Ba2ZrSnO6 (barium zirconium tin oxide) (space group #225) by HSE06 (remark: doubtful: the cell and its end members may not have kept one structure) → ΔH_mix relative to BaZrO3 (I4/mcm) and BaSnO3 (I4/mcm) -23.70 meV atom⁻¹